DFT results

According to r2SCAN+D3(BJ), scandium on the hafnium site (next to 2 S, 1 Se and 3 Te) in Hf$_{3}$S$_{2}$SeTe$_{3}$ (space group Cm) (on 1 of 9 sublattice sites) has a density of states within about 0.4 eV of the Fermi level of 0.153 states/eV per atom.
At the HISS level, bromine on the iodine site (3-fold site) in RbBeI$_{3}$ (space group C2/m) (on 1 of 18 sublattice sites) shows a theoretical widest gap near the Fermi level of 5.307 eV and a theoretical gap between filled and empty levels of 5.307 eV.
At the r2SCAN meta-GGA level, antimony on the tin site (site 2 of 3) in La$_{2}$PdCu$_{3}$Sn$_{4}$ (space group C222) (on 1 of 12 sublattice sites) shows a substitution energy of -0.1 eV.
At the HSE06 hybrid DFT level, ThCrS3 (space group Pnma) (remark: not the ground state; doubtful: it includes the strain energy of another functional's geometry) shows an energy of formation of -1.6 eV per atom.
At the DFT (PBEsol) level, a neutral vacant gadolinium site (site 1 of 4) in Ba$_{3}$Gd$_{4}$O$_{9}$ (space group R3) (32-atom supercell) shows a net spin moment of the cell of 46 μB and a largest spin moment on one atom of 6.825 μB.
At the AM05 level, manganese on the cobalt site (next to 5 Si and 3 V) in VCo$_{2}$Si$_{3}$ (space group R3m) (on 1 of 8 sublattice sites) (remark: doubtful: it includes the strain energy of another functional's geometry) shows a substitution energy of 1.3 eV.
At the TM level, a neutral Ta-on-Nb antisite (site 2 of 5) in TaNb14Sn (space group P4/mmm) (32-atom cell, from the pure elements) (remark: doubtful: it includes the strain energy of another functional's geometry) shows a defect formation energy of 0.1 eV.
According to HSE06 hybrid DFT, the (100) surface of NaAlSe$_{2}$ (space group I4/mcm) (7.5 Å slab) has a theoretical smallest direct gap of 3.526 eV.
According to BEEF-vdW, lithium on the ruthenium site in CsCl-type ruthenium monosilicide (space group Pm$\bar{3}$m) (on 1 of 16 sublattice sites) (remark: doubtful: it includes the strain energy of another functional's geometry) has a substitution energy of 1.8 eV.
According to DFT (PBEsol), Sr$_{2}$CoPtO$_{6}$ (space group I4/m) has a net moment of 0.3 μB per atom.
At the HSE06 hybrid DFT level, a neutral sodium antisite on the tin site in Na$_{2}$MnSnBr$_{6}$ (space group R3) (40-atom supercell) shows a theoretical widest gap near the Fermi level of 2.936 eV, a theoretical gap between filled and empty levels of 0.000 eV, a net spin moment of the cell of 19 μB and a largest spin moment on one atom of 4.623 μB.
At the r2SCAN+rVV10 level, a neutral manganese antisite on the zinc site in ZrMnZn$_{4}$ (space group F$\bar{4}$3m) (24-atom supercell) shows a density of states within about 0.4 eV of the Fermi level of 0.505 states/eV per atom, a spin polarisation near the Fermi level of -59.09 %, a net spin moment of the cell of 9.286 μB and a largest spin moment on one atom of 3.580 μB.
At the r2SCAN+rVV10 level, a neutral copper interstitial defect in LiRaFeF$_{6}$ (space group P312) (27-atom supercell, elemental reference states) (remark: doubtful: it includes the strain energy of another functional's geometry) shows a defect formation energy of 2.0 eV.
According to HISS+SOC, the (010) surface of SrGaP (space group Pnma) (9.1 Å slab) (remark: doubtful: so small a gap may close between the k-points) has a theoretical band gap of 0.1 eV.
At the PBEsol+DMFT level, Y$_{3}$RhPd$_{2}$InSn$_{2}$ (space group Amm2) shows a theoretical band gap of 0.0 eV.
According to GAM, BaInP (space group P4/nmm) (remark: doubtful: it includes the strain energy of another functional's geometry) has an energy of formation of -0.4 eV per atom.
According to BEEF-vdW, a 2D sheet of PbBi$_{2}$S$_{4}$ (space group R$\bar{3}$m) (1L) has an ionization potential of 6.8 eV.
At the DFT (PBEsol) level, the (110) surface of TaRhAl2 (space group P4/mmm) (8.3 Å film) shows a theoretical band gap of 0.0 eV.
According to HSE06 hybrid DFT, a neutral carbon interstitial defect in RuCoAl$_{2}$ (space group Pmm2) (24-atom supercell) has a density of states within about 0.4 eV of the Fermi level of 0.218 states/eV per atom.
According to r2SCAN meta-GGA, the (110) surface of La$_{3}$Ag$_{2}$Al$_{4}$ (space group C2/m) (8.5 Å slab) has a theoretical band gap of 0.0 eV.
According to DFT (PBEsol), a neutral vacant gallium site (site 2 of 3) in Sc$_{2}$RhGa$_{8}$ (space group Cmmm) (33-atom supercell) has a density of states within about 0.4 eV of the Fermi level of 0.348 states/eV per atom.
At the r2SCAN meta-GGA level, arsenic on the tellurium site (site 5 of 5) in ordered Mg$_{0.2}$Cd$_{0.8}$Te (space group R3m) (on 1 of 20 sublattice sites) shows a substitution energy of 1.8 eV.
According to HISS, a (100)-oriented film of dicobalt germanide (thickness ≈ 7 Å) has a density of states within about 0.2 eV of the Fermi level of 0.247 states/eV per atom, a spin polarisation near the Fermi level of 28.84 % and a largest spin moment on one atom of 1.889 μB.
According to DFT (PBEsol), CaMn$_{4}$Al$_{8}$ (space group Immm) (remark: not the ground state; doubtful: it relaxed to a cell whose proportions differ from the given one's by over 8%) has a density of states within about 0.4 eV of the Fermi level of 0.747 states/eV per atom.